Relaxed structures from a DFT study of Ti substituting for Co at the Σ5 (310)[001] symmetric tilt grain boundary in fluorite CoSi2

They can include metastable forms and reference structures, such as a clean host or a free molecule. Learned potentials proposed many of the starting structures, and made any amorphous part.

A periodic cell (Co57Si116Ti), relaxed in r2SCAN with the first 30 atoms held:
174
Lattice="10.6311 0 0 0 8.4046 0 0 0 24.8159" pbc="T T T"
Co 2.725 0.786 0.029
Si 3.656 7.072 0.006
Co 8.019 0.847 0.064
Si 0.061 6.964 0.959
Si 1.296 2.67 1.147
Si 9.299 2.707 1.142
Si 6.72 2.503 1.173
Si 3.938 2.69 1.153
Co 5.468 6.508 1.215
Co 7.831 4.404 1.833
Si 4.041 0.046 1.969
Si 6.635 0.032 1.978
Si 9.235 0.237 1.963
Si 1.421 0.259 1.953
Co 2.629 4.325 1.968
Co 8.079 4.057 22.852
Si 1.355 8.123 22.975
Si 9.35 8.109 22.986
Si 1.401 2.174 23.518
Si 9.254 2.189 23.509
Co 5.449 6.568 23.541
Si 6.733 2.352 23.583
Si 3.936 2.537 23.591
Co 0.077 6.292 23.7
Co 10.608 3.738 24.37
Si 6.377 4.64 24.621
Co 4.04 4.792 24.641
Si 8.87 5.306 24.746
Si 1.798 5.151 24.792
Si 7.248 7.15 24.793
Co 5.314 1.773 2.714
Co 10.607 1.849 2.8
Si 1.355 5.992 2.81
Si 9.258 5.997 2.773
Si 3.973 5.967 2.868
Si 6.68 6.006 2.998
Si 6.611 3.48 3.643
Si 9.24 3.529 3.603
Co 2.652 7.711 3.628
Si 1.336 3.506 3.652
Si 3.983 3.467 3.66
Co 8.003 7.721 3.669
Co 10.599 5.187 4.436
Si 1.308 0.973 4.491
Si 3.995 0.973 4.481
Si 6.621 0.968 4.493
Si 9.315 0.991 4.505
Co 5.301 5.145 4.548
Co 2.655 2.638 5.324
Co 7.954 2.659 5.295
Si 3.967 6.849 5.333
Si 1.319 6.852 5.317
Si 9.302 6.859 5.343
Si 6.642 6.861 5.362
Si 1.32 4.344 6.126
Si 9.296 4.334 6.143
Co 5.3 0.128 6.178
Co 10.625 0.119 6.181
Si 3.958 4.317 6.19
Si 6.649 4.327 6.197
Si 1.327 1.803 7.001
Si 3.959 1.796 7.029
Si 6.632 1.82 7.008
Si 9.286 1.82 6.988
Co 2.635 6.019 7.03
Co 7.981 6.016 7.026
Co 0.017 3.498 7.81
Co 5.307 3.5 7.868
Si 1.28 7.672 7.859
Si 3.997 7.671 7.858
Si 6.617 7.672 7.859
Si 9.297 7.704 7.86
Co 2.604 0.91 8.72
Co 7.944 0.973 8.69
Si 6.679 5.137 8.679
Si 1.311 5.165 8.67
Si 3.96 5.152 8.682
Si 9.336 5.185 8.665
Si 3.925 2.655 9.44
Si 9.316 2.651 9.448
Si 1.286 2.647 9.526
Si 6.619 2.707 9.603
Co 5.333 6.788 9.631
Co 10.611 6.908 9.638
Si 3.951 0.066 10.339
Si 6.564 0.179 10.284
Si 9.223 0.254 10.38
Co 2.627 4.282 10.426
Co 8.12 4.306 10.361
Si 1.328 0.238 10.467
Si 1.501 6.119 11.041
Co 5.131 1.823 11.131
Si 8.984 6.211 11.123
Si 6.584 5.75 11.206
Si 3.938 6.032 11.175
Co 10.518 1.966 11.33
Co 0.017 4.636 11.843
Co 6.565 3.504 12.246
Si 4.266 3.769 12.25
Si 1.742 3.11 12.315
Si 3.347 1.24 12.383
Si 6.963 1.231 12.392
Si 8.8 3.199 12.359
Co 2.617 7.518 12.454
Ti 10.525 7.664 12.455
Si 10.559 1.567 13.482
Si 1.331 5.583 13.524
Si 6.56 5.564 13.527
Si 9.374 5.562 13.534
Co 5.121 1.88 13.61
Si 3.903 5.91 13.587
Co 2.803 4.016 14.25
Si 6.55 0.064 14.422
Co 7.98 4.079 14.371
Si 1.474 8.211 14.397
Si 3.997 8.374 14.384
Si 9.129 8.229 14.461
Co 0.017 6.585 15.104
Co 5.35 6.653 15.096
Si 1.405 2.441 15.251
Si 9.232 2.44 15.298
Si 6.609 2.475 15.291
Si 3.968 2.426 15.421
Si 1.37 4.914 16.029
Co 2.648 0.693 16.085
Co 7.943 0.722 16.089
Si 9.298 4.929 16.064
Si 4.018 4.952 16.066
Si 6.649 4.951 16.087
Co 0.027 3.244 16.869
Si 1.31 7.415 16.891
Si 4.024 7.446 16.914
Si 6.621 7.439 16.926
Si 9.32 7.431 16.893
Co 5.315 3.292 16.987
Co 2.673 5.771 17.716
Co 7.976 5.778 17.748
Si 1.331 1.553 17.76
Si 3.992 1.555 17.791
Si 6.632 1.576 17.779
Si 9.311 1.565 17.756
Si 1.347 4.076 18.564
Si 3.976 4.098 18.641
Si 6.659 4.109 18.629
Si 9.301 4.066 18.554
Co 0.007 8.267 18.563
Co 5.318 8.275 18.619
Co 2.654 2.385 19.44
Co 7.978 2.4 19.442
Si 1.349 6.59 19.43
Si 9.309 6.598 19.43
Si 3.985 6.595 19.466
Si 6.663 6.605 19.471
Si 1.353 0.675 20.245
Si 9.307 0.707 20.227
Co 10.622 4.888 20.225
Si 4.005 0.727 20.311
Si 6.641 0.729 20.292
Co 5.313 4.914 20.341
Si 1.276 3.165 21.074
Si 9.336 3.184 21.093
Si 3.929 3.255 21.116
Si 6.688 3.255 21.125
Co 2.672 7.448 21.177
Co 8.031 7.477 21.162
Si 6.741 5.72 21.904
Si 9.331 5.73 21.919
Si 1.325 5.752 21.855
Co 0 1.368 21.964
Co 5.316 1.631 22.04
Si 3.951 5.668 22.063
Co 2.455 4.042 22.782
Si 4.029 8.321 22.787
Si 6.657 8.322 22.756

A periodic cell (Co57Si116Ti), relaxed in r2SCAN with the first 30 atoms held:
174
Lattice="10.6311 0 0 0 8.4046 0 0 0 24.8159" pbc="T T T"
Co 2.725 0.786 0.029
Si 3.656 7.072 0.006
Co 8.019 0.847 0.064
Si 0.061 6.964 0.959
Si 1.296 2.67 1.147
Si 9.299 2.707 1.142
Si 6.72 2.503 1.173
Si 3.938 2.69 1.153
Co 5.468 6.508 1.215
Co 7.831 4.404 1.833
Si 4.041 0.046 1.969
Si 6.635 0.032 1.978
Si 9.235 0.237 1.963
Si 1.421 0.259 1.953
Co 2.629 4.325 1.968
Co 8.079 4.057 22.852
Si 1.355 8.123 22.975
Si 9.35 8.109 22.986
Si 1.401 2.174 23.518
Si 9.254 2.189 23.509
Co 5.449 6.568 23.541
Si 6.733 2.352 23.583
Si 3.936 2.537 23.591
Co 0.077 6.292 23.7
Co 10.608 3.738 24.37
Si 6.377 4.64 24.621
Co 4.04 4.792 24.641
Si 8.87 5.306 24.746
Si 1.798 5.151 24.792
Si 7.248 7.15 24.793
Co 5.314 1.772 2.718
Co 10.606 1.849 2.801
Si 1.351 5.986 2.814
Si 9.261 5.992 2.775
Si 3.976 5.962 2.87
Si 6.676 6 3
Si 6.615 3.473 3.647
Si 9.232 3.522 3.61
Co 2.653 7.705 3.63
Si 1.341 3.499 3.657
Si 3.979 3.461 3.663
Co 8.002 7.715 3.667
Co 10.596 5.174 4.438
Si 1.31 0.971 4.486
Si 3.997 0.966 4.485
Si 6.619 0.96 4.497
Si 9.309 0.989 4.501
Co 5.302 5.133 4.551
Co 2.657 2.627 5.332
Co 7.948 2.647 5.309
Si 1.318 6.841 5.316
Si 3.968 6.838 5.337
Si 9.298 6.85 5.341
Si 6.64 6.85 5.363
Si 1.313 4.328 6.132
Si 9.293 4.323 6.147
Co 5.301 0.117 6.184
Co 10.622 0.119 6.162
Si 3.968 4.296 6.196
Si 6.641 4.31 6.206
Si 1.324 1.788 7.009
Si 3.963 1.781 7.041
Si 6.636 1.796 7.034
Si 9.275 1.798 7.009
Co 2.638 5.988 7.018
Co 7.976 6.003 7.019
Co 0.008 3.486 7.822
Si 1.312 7.672 7.818
Si 9.278 7.704 7.839
Co 5.309 3.48 7.894
Si 3.984 7.654 7.859
Si 6.613 7.654 7.876
Co 2.606 0.898 8.73
Co 7.943 0.931 8.738
Si 3.923 5.115 8.691
Si 6.702 5.117 8.683
Si 1.301 5.176 8.683
Si 9.339 5.194 8.661
Si 9.306 2.602 9.447
Si 1.295 2.615 9.512
Si 3.911 2.64 9.463
Co 10.624 6.978 9.545
Si 6.644 2.686 9.611
Co 5.303 6.736 9.595
Si 3.962 0.046 10.346
Si 6.577 0.06 10.345
Co 8.147 4.292 10.364
Si 1.278 0.218 10.542
Si 9.266 0.214 10.521
Co 2.571 4.262 10.451
Co 5.173 1.825 11.134
Si 6.678 5.818 11.146
Si 3.902 5.99 11.137
Si 1.351 6.105 11.08
Si 9.232 6.139 11.087
Co 10.55 2.056 11.32
Co 0.001 4.671 12.169
Co 6.572 3.606 12.268
Si 4.239 3.74 12.254
Co 2.648 7.517 12.331
Co 7.83 7.596 12.294
Si 3.378 1.225 12.386
Si 6.994 1.323 12.368
Si 1.774 3.033 12.377
Si 8.804 3.203 12.393
Si 10.529 1.316 13.346
Si 6.632 5.731 13.518
Si 3.956 5.913 13.545
Co 5.199 1.817 13.61
Si 1.363 5.763 13.602
Si 9.284 5.824 13.58
Si 8.986 8.027 14.239
Co 2.803 4.095 14.262
Si 1.601 8.038 14.267
Co 7.991 4.185 14.374
Si 4.042 8.382 14.393
Si 6.548 8.378 14.36
Co 5.316 6.647 15.134
Si 1.54 2.55 15.19
Si 9.115 2.552 15.215
Si 6.617 2.479 15.26
Si 4.006 2.434 15.383
Ti 10.628 0.758 15.718
Co 7.961 0.687 16.032
Si 1.381 4.935 16.009
Co 2.659 0.68 16.063
Si 4.038 4.946 16.065
Si 9.296 4.941 16.076
Si 6.623 4.961 16.08
Co 0.033 3.257 16.808
Si 1.393 7.384 16.928
Si 4.036 7.45 16.93
Si 6.606 7.449 16.916
Si 9.239 7.388 16.927
Co 5.33 3.275 16.973
Si 6.637 1.553 17.75
Co 2.653 5.762 17.704
Co 7.982 5.773 17.737
Si 4.01 1.549 17.778
Si 1.403 1.613 17.783
Si 9.241 1.622 17.77
Si 9.309 4.07 18.547
Co 0.007 8.314 18.472
Si 1.337 4.076 18.564
Si 3.983 4.102 18.624
Si 6.658 4.107 18.623
Co 5.324 8.269 18.624
Co 2.668 2.396 19.442
Co 7.974 2.406 19.439
Si 1.339 6.612 19.433
Si 9.317 6.624 19.433
Si 3.98 6.592 19.463
Si 6.668 6.606 19.469
Si 1.346 0.68 20.229
Si 9.318 0.703 20.211
Co 10.619 4.902 20.214
Si 4.013 0.732 20.31
Si 6.64 0.734 20.292
Co 5.316 4.917 20.327
Si 1.277 3.176 21.072
Si 9.336 3.192 21.093
Si 3.935 3.261 21.12
Si 6.686 3.258 21.126
Co 2.661 7.454 21.164
Co 8.037 7.48 21.154
Co 0.001 1.368 21.945
Si 6.741 5.724 21.901
Si 9.332 5.73 21.92
Si 1.323 5.75 21.856
Co 5.316 1.633 22.041
Si 3.952 5.676 22.057
Co 2.459 4.045 22.779
Si 4.024 8.321 22.782
Si 6.66 8.322 22.754

A periodic cell (Co57Si116Ti), relaxed in r2SCAN with the first 30 atoms held:
174
Lattice="10.6311 0 0 0 8.4046 0 0 0 24.8159" pbc="T T T"
Co 2.725 0.786 0.029
Si 3.656 7.072 0.006
Co 8.019 0.847 0.064
Si 0.061 6.964 0.959
Si 1.296 2.67 1.147
Si 9.299 2.707 1.142
Si 6.72 2.503 1.173
Si 3.938 2.69 1.153
Co 5.468 6.508 1.215
Co 7.831 4.404 1.833
Si 4.041 0.046 1.969
Si 6.635 0.032 1.978
Si 9.235 0.237 1.963
Si 1.421 0.259 1.953
Co 2.629 4.325 1.968
Co 8.079 4.057 22.852
Si 1.355 8.123 22.975
Si 9.35 8.109 22.986
Si 1.401 2.174 23.518
Si 9.254 2.189 23.509
Co 5.449 6.568 23.541
Si 6.733 2.352 23.583
Si 3.936 2.537 23.591
Co 0.077 6.292 23.7
Co 10.608 3.738 24.37
Si 6.377 4.64 24.621
Co 4.04 4.792 24.641
Si 8.87 5.306 24.746
Si 1.798 5.151 24.792
Si 7.248 7.15 24.793
Co 5.315 1.773 2.718
Co 10.606 1.847 2.804
Si 1.353 5.988 2.817
Si 9.261 5.994 2.777
Si 3.975 5.967 2.87
Si 6.678 6.004 3
Si 9.239 3.525 3.609
Co 2.648 7.709 3.632
Si 1.334 3.505 3.653
Si 3.979 3.465 3.664
Si 6.617 3.476 3.652
Co 8.008 7.719 3.669
Co 10.597 5.18 4.442
Si 1.3 0.967 4.501
Si 3.991 0.973 4.483
Si 6.627 0.968 4.496
Si 9.322 0.985 4.517
Co 5.302 5.144 4.552
Co 2.641 2.635 5.327
Co 7.968 2.651 5.31
Si 1.312 6.85 5.326
Si 3.962 6.846 5.338
Si 9.309 6.859 5.347
Si 6.648 6.859 5.362
Si 1.306 4.337 6.144
Co 5.304 0.123 6.172
Co 10.622 0.115 6.203
Si 3.943 4.319 6.179
Si 6.669 4.332 6.188
Si 9.302 4.331 6.163
Si 1.314 1.807 7.021
Si 3.956 1.783 7.014
Si 6.655 1.794 7.025
Si 9.288 1.814 7.036
Co 2.617 6.012 7.034
Co 7.995 6.029 7.027
Co 5.312 3.482 7.815
Si 3.983 7.676 7.844
Co 0.011 3.506 7.855
Si 1.275 7.663 7.901
Si 6.621 7.681 7.864
Si 9.318 7.69 7.916
Si 6.64 5.156 8.641
Co 2.609 0.92 8.715
Co 7.955 0.946 8.746
Si 3.974 5.14 8.657
Si 1.326 5.155 8.719
Si 9.322 5.178 8.688
Si 3.959 2.634 9.405
Si 9.313 2.657 9.527
Si 1.296 2.656 9.565
Si 6.614 2.679 9.557
Co 5.297 6.804 9.579
Co 0 6.872 9.705
Si 3.964 0.088 10.343
Co 7.989 4.336 10.309
Si 6.583 0.088 10.361
Co 2.73 4.27 10.422
Si 1.364 0.207 10.462
Si 9.197 0.212 10.472
Co 5.181 1.844 11.126
Si 1.448 5.953 11.139
Si 9.131 6.023 11.133
Si 6.611 5.878 11.18
Si 3.946 6.045 11.157
Co 10.567 1.929 11.321
Si 1.751 3.126 12.196
Si 8.887 3.366 12.195
Si 4.296 3.774 12.249
Co 6.588 3.587 12.278
Si 3.378 1.284 12.385
Si 6.964 1.344 12.403
Co 2.693 7.545 12.435
Co 7.796 7.628 12.426
Ti 10.603 7.682 12.428
Si 10.586 1.617 13.448
Si 9.206 5.788 13.544
Co 5.163 1.876 13.615
Si 1.419 5.726 13.555
Si 6.648 5.706 13.561
Si 3.934 5.904 13.587
Co 2.725 4.017 14.209
Co 8.063 4.082 14.317
Si 1.503 8.27 14.378
Si 9.086 8.266 14.372
Si 4.019 8.383 14.392
Si 6.548 8.377 14.389
Co 0.011 6.63 15.058
Co 5.313 6.622 15.148
Si 6.64 2.494 15.244
Si 1.389 2.44 15.263
Si 9.253 2.441 15.296
Si 3.96 2.444 15.391
Si 1.345 4.928 16.02
Si 9.321 4.944 16.046
Co 2.656 0.708 16.09
Co 7.94 0.73 16.054
Si 3.99 4.936 16.056
Si 6.669 4.942 16.06
Co 0.026 3.255 16.879
Si 1.306 7.43 16.876
Si 4.015 7.447 16.925
Si 6.62 7.447 16.911
Si 9.317 7.448 16.864
Co 5.325 3.293 16.953
Si 9.303 1.568 17.739
Co 2.652 5.77 17.71
Co 7.986 5.785 17.726
Si 1.329 1.558 17.757
Si 4.004 1.564 17.778
Si 6.635 1.576 17.757
Si 1.345 4.078 18.571
Si 3.981 4.101 18.619
Si 6.659 4.115 18.608
Si 9.296 4.073 18.551
Co 0.001 8.272 18.551
Co 5.322 8.281 18.616
Co 2.66 2.388 19.431
Co 7.973 2.404 19.432
Si 1.341 6.596 19.427
Si 9.309 6.6 19.421
Si 3.98 6.597 19.452
Si 6.667 6.606 19.457
Si 1.351 0.679 20.238
Si 9.305 0.71 20.218
Co 10.618 4.891 20.227
Si 4.007 0.729 20.306
Si 6.642 0.732 20.287
Co 5.314 4.916 20.326
Si 1.278 3.167 21.069
Si 9.332 3.184 21.088
Si 3.932 3.259 21.11
Si 6.687 3.258 21.118
Co 2.672 7.45 21.171
Co 8.031 7.478 21.157
Si 6.737 5.72 21.896
Si 9.328 5.733 21.918
Si 1.326 5.754 21.853
Co 0 1.368 21.959
Co 5.316 1.634 22.039
Si 3.955 5.671 22.056
Co 2.458 4.043 22.779
Si 4.029 8.321 22.784
Si 6.656 8.322 22.752

A slab (Co57Si116Ti, net moment 2.7 μB), relaxed in r2SCAN with the first 30 atoms held:
174
Lattice="10.6311 0 0 0 8.4046 0 0 0 37.41" pbc="T T F"
Co 8.067 4.074 16.045
Si 1.344 8.139 16.164
Si 9.346 8.125 16.172
Si 1.404 2.187 16.713
Si 9.239 2.201 16.705
Co 5.44 6.574 16.734
Si 6.723 2.365 16.77
Si 3.931 2.54 16.78
Co 0.066 6.302 16.896
Co 10.599 3.744 17.556
Si 6.369 4.648 17.812
Co 4.032 4.795 17.834
Si 8.862 5.316 17.937
Co 2.718 0.79 18.036
Si 1.79 5.16 17.973
Si 3.649 7.077 18.015
Si 7.239 7.159 17.986
Co 8.003 0.861 18.071
Si 0.05 6.97 18.975
Si 9.291 2.719 19.149
Si 6.713 2.516 19.182
Si 1.285 2.681 19.154
Si 3.923 2.696 19.159
Co 5.461 6.512 19.225
Co 7.825 4.416 19.842
Si 6.624 0.042 19.986
Si 4.031 0.055 19.976
Si 9.226 0.244 19.969
Si 1.411 0.268 19.961
Co 2.617 4.339 19.97
Si 10.623 1.452 6.503
Co 5.287 1.533 6.809
Si 9.37 5.751 6.824
Si 1.226 5.724 6.862
Si 3.937 5.68 6.882
Co 2.614 4.084 7.545
Co 7.977 4.1 7.561
Si 1.392 8.197 7.587
Si 9.22 8.18 7.566
Si 3.965 8.306 7.597
Si 6.633 8.349 7.655
Co 5.323 6.604 8.299
Si 1.301 2.383 8.418
Si 3.968 2.436 8.4
Si 6.642 2.422 8.401
Si 9.284 2.43 8.398
Co -0.001 6.637 8.54
Si 3.979 4.899 9.248
Si 6.645 4.932 9.205
Si 9.268 4.924 9.246
Co 2.662 0.712 9.265
Co 7.988 0.727 9.275
Si 1.341 4.91 9.27
Co 5.308 3.254 10.104
Co 10.616 3.251 10.077
Si 4.024 7.426 10.056
Si 6.633 7.428 10.064
Si 1.349 7.46 10.143
Si 9.289 7.468 10.154
Si 1.318 1.562 10.93
Si 3.994 1.557 10.922
Si 6.642 1.575 10.928
Si 9.314 1.562 10.945
Co 2.695 5.77 10.935
Co 7.941 5.765 10.936
Si 1.345 4.071 11.759
Si 3.99 4.078 11.795
Si 6.628 4.087 11.775
Si 9.277 4.071 11.752
Co 0.016 8.284 11.821
Co 5.321 8.27 11.762
Co 2.665 2.381 12.606
Co 7.961 2.402 12.62
Si 1.354 6.593 12.634
Si 9.294 6.6 12.62
Si 3.992 6.599 12.668
Si 6.652 6.604 12.656
Si 9.287 0.722 13.433
Co 10.615 4.896 13.412
Si 1.37 0.693 13.461
Si 4.014 0.726 13.472
Si 6.625 0.729 13.463
Co 5.31 4.906 13.507
Si 1.278 3.176 14.248
Si 9.323 3.198 14.279
Si 3.928 3.255 14.292
Si 6.683 3.259 14.304
Co 8.012 7.484 14.347
Co 2.679 7.458 14.373
Si 6.72 5.722 15.085
Si 9.321 5.747 15.105
Si 1.323 5.762 15.054
Co 10.624 1.396 15.156
Co 5.31 1.635 15.222
Si 3.959 5.67 15.24
Si 6.65 8.329 15.946
Co 2.46 4.046 15.96
Si 4.025 8.332 15.982
Co 5.304 1.788 20.723
Co 10.595 1.865 20.808
Si 1.343 6.004 20.832
Si 9.251 6.01 20.798
Si 3.963 5.981 20.883
Si 6.672 6.018 21.015
Si 9.229 3.544 21.624
Co 2.646 7.729 21.642
Si 1.322 3.528 21.665
Si 3.98 3.489 21.665
Si 6.601 3.497 21.659
Co 7.99 7.736 21.682
Si 1.308 1.005 22.493
Si 3.985 0.998 22.499
Si 6.618 0.994 22.503
Si 9.293 1.021 22.51
Co 10.587 5.201 22.468
Co 5.293 5.16 22.568
Co 2.655 2.675 23.331
Co 7.935 2.686 23.322
Si 1.316 6.872 23.333
Si 3.968 6.876 23.349
Si 6.628 6.883 23.384
Si 9.28 6.879 23.368
Co 5.301 0.161 24.187
Co 10.615 0.16 24.165
Si 3.97 4.33 24.231
Si 6.621 4.34 24.24
Si 1.303 4.36 24.168
Si 9.273 4.357 24.173
Si 1.31 1.843 24.993
Si 9.258 1.835 25.016
Si 3.993 1.858 25.032
Si 6.617 1.853 25.045
Co 2.652 6.024 25.038
Co 7.939 6.031 25.054
Si 1.366 7.758 25.801
Si 9.23 7.768 25.823
Co 10.601 3.504 25.864
Si 3.982 7.714 25.876
Si 6.596 7.713 25.909
Co 5.31 3.542 25.96
Co 2.659 1.021 26.686
Co 7.909 1.012 26.742
Si 1.296 5.203 26.682
Si 9.286 5.198 26.689
Si 3.903 5.178 26.768
Si 6.679 5.192 26.784
Co 0.003 6.978 27.397
Si 1.275 2.635 27.527
Si 9.295 2.658 27.537
Si 3.969 2.68 27.578
Co 5.255 6.846 27.627
Si 6.639 2.732 27.689
Si 6.627 0.13 28.434
Si 1.304 0.19 28.355
Si 3.938 0.176 28.388
Si 9.255 0.179 28.42
Co 2.484 4.322 28.486
Co 8.095 4.359 28.525
Si 9.415 6.151 29.005
Si 1.252 6.113 29.123
Si 6.58 5.978 29.241
Si 3.868 6.071 29.246
Co 5.286 1.828 29.336
Co 10.604 1.825 29.268
Si 3.976 3.586 30.009
Co 10.592 4.316 30.002
Si 8.807 2.854 30.137
Co 7.982 7.549 30.08
Co 2.556 7.723 30.063
Si 1.727 2.857 30.157
Ti 6.456 3.603 30.529
Si 7.01 1.092 30.721
Si 3.629 1.157 30.706
Si 8.413 5.254 30.91

A slab (Co57Si116Ti, net moment 0.7 μB), relaxed in r2SCAN with the first 30 atoms held:
174
Lattice="10.6311 0 0 0 8.4046 0 0 0 37.41" pbc="T T F"
Co 8.067 4.074 16.045
Si 1.344 8.139 16.164
Si 9.346 8.125 16.172
Si 1.404 2.187 16.713
Si 9.239 2.201 16.705
Co 5.44 6.574 16.734
Si 6.723 2.365 16.77
Si 3.931 2.54 16.78
Co 0.066 6.302 16.896
Co 10.599 3.744 17.556
Si 6.369 4.648 17.812
Co 4.032 4.795 17.834
Si 8.862 5.316 17.937
Co 2.718 0.79 18.036
Si 1.79 5.16 17.973
Si 3.649 7.077 18.015
Si 7.239 7.159 17.986
Co 8.003 0.861 18.071
Si 0.05 6.97 18.975
Si 9.291 2.719 19.149
Si 6.713 2.516 19.182
Si 1.285 2.681 19.154
Si 3.923 2.696 19.159
Co 5.461 6.512 19.225
Co 7.825 4.416 19.842
Si 6.624 0.042 19.986
Si 4.031 0.055 19.976
Si 9.226 0.244 19.969
Si 1.411 0.268 19.961
Co 2.617 4.339 19.97
Si 10.603 1.455 6.474
Si 1.53 5.866 6.726
Co 5.309 1.523 6.837
Si 8.928 5.926 6.85
Si 4.019 5.63 6.915
Ti 10.586 3.962 7.188
Si 1.391 8.189 7.544
Co 2.655 4.051 7.596
Co 7.842 4.129 7.622
Si 9.197 8.224 7.569
Si 4.048 8.271 7.61
Si 6.636 8.327 7.674
Co 5.379 6.572 8.335
Si 1.411 2.312 8.42
Si 4.001 2.414 8.445
Si 9.122 2.401 8.425
Co 10.601 6.556 8.357
Si 6.588 2.411 8.454
Co 2.665 0.648 9.224
Co 7.984 0.712 9.294
Si 4.001 4.884 9.286
Si 6.609 4.909 9.328
Si 1.387 4.96 9.273
Si 9.192 4.965 9.277
Co 10.617 3.278 9.956
Si 1.304 7.416 10.069
Si 4.043 7.409 10.077
Si 6.64 7.426 10.109
Si 9.317 7.434 10.103
Co 5.289 3.224 10.171
Si 3.971 1.517 10.931
Si 1.316 1.566 10.892
Si 9.328 1.578 10.932
Co 2.681 5.778 10.931
Si 6.637 1.551 10.963
Co 7.956 5.772 10.979
Si 1.318 4.066 11.723
Si 9.307 4.059 11.732
Si 3.968 4.083 11.822
Si 6.634 4.085 11.811
Co 0.021 8.284 11.751
Co 5.313 8.259 11.787
Co 2.634 2.375 12.589
Co 7.986 2.398 12.616
Si 1.347 6.596 12.628
Si 9.31 6.614 12.627
Si 3.979 6.591 12.672
Si 6.651 6.602 12.677
Si 1.348 0.678 13.443
Si 9.31 0.707 13.419
Co 10.618 4.888 13.403
Si 3.998 0.727 13.477
Si 6.632 0.73 13.47
Co 5.303 4.903 13.523
Si 1.273 3.171 14.249
Si 3.912 3.247 14.287
Si 9.329 3.194 14.284
Si 6.689 3.255 14.306
Co 2.667 7.457 14.374
Co 8.021 7.487 14.354
Si 1.317 5.755 15.048
Si 6.726 5.723 15.09
Si 9.327 5.741 15.102
Co 10.625 1.392 15.153
Co 5.308 1.636 15.219
Si 3.949 5.672 15.248
Si 6.648 8.331 15.947
Co 2.457 4.044 15.959
Si 4.021 8.331 15.98
Co 5.304 1.788 20.725
Co 10.595 1.865 20.805
Si 1.343 6.003 20.833
Si 9.252 6.009 20.798
Si 3.961 5.981 20.882
Si 6.671 6.016 21.014
Si 9.231 3.545 21.623
Co 2.644 7.726 21.644
Si 1.318 3.53 21.661
Si 3.977 3.488 21.666
Si 6.602 3.497 21.661
Co 7.992 7.736 21.68
Si 1.305 1 22.492
Si 3.98 1 22.501
Si 6.617 0.995 22.506
Si 9.297 1.021 22.508
Co 10.588 5.2 22.47
Co 5.289 5.163 22.57
Co 2.639 2.678 23.327
Co 7.946 2.688 23.321
Si 1.316 6.868 23.342
Si 3.954 6.87 23.356
Si 6.624 6.887 23.373
Si 9.287 6.879 23.365
Co 5.293 0.156 24.189
Co 10.616 0.158 24.168
Si 3.953 4.334 24.219
Si 6.63 4.341 24.227
Si 1.292 4.359 24.183
Si 9.287 4.355 24.191
Si 1.302 1.846 24.993
Si 6.623 1.847 25.03
Si 9.28 1.848 25.017
Si 3.977 1.851 25.018
Co 7.943 6.038 25.037
Co 2.635 6.02 25.062
Si 1.346 7.758 25.819
Si 9.251 7.752 25.837
Co 5.298 3.531 25.913
Co 10.619 3.508 25.91
Si 3.96 7.731 25.865
Si 6.601 7.713 25.892
Co 2.635 1.041 26.684
Co 7.942 1.014 26.711
Si 6.64 5.21 26.735
Si 9.28 5.202 26.698
Si 1.334 5.17 26.765
Si 3.917 5.17 26.758
Co 0.004 6.917 27.419
Si 1.278 2.664 27.587
Si 3.991 2.669 27.559
Si 6.655 2.726 27.598
Si 9.298 2.665 27.586
Co 5.225 6.858 27.605
Si 1.274 0.18 28.322
Si 6.642 0.092 28.362
Si 9.256 0.143 28.398
Si 3.934 0.202 28.373
Co 8.034 4.431 28.416
Co 2.619 4.314 28.582
Si 9.461 6.097 29.13
Si 6.473 5.934 29.225
Si 1.26 6.088 29.202
Si 3.823 6.162 29.231
Co 5.356 1.76 29.282
Co 10.588 1.819 29.352
Si 4.254 3.588 29.959
Co 7.936 7.566 30.022
Co 2.536 7.819 30.01
Si 1.794 2.807 30.074
Si 8.943 3.178 30.082
Co 6.632 3.548 30.224
Si 7.184 1.236 30.548
Si 3.698 1.177 30.689
Si 8.053 5.359 30.927
